* triclinic PbTh(PO₄)₂ (P-1): r²SCAN formation energy per atom -2.81 eV/atom
* orthorhombic SrAl₄S₇ (Pmn2₁): r2SCAN + spin-orbit coupling magnitude of the valence-band spin splitting 0.00 meV, energy separation of the spin-split conduction bands 0.00 meV